monoclinic Al2SeSCl2 (Pm) by PBEsol+D3 (remark: doubtful: it includes the strain energy of another functional's geometry) => E_mix (ref. AlSCl and AlSeCl, both P3m1) 2.592 meV atom⁻¹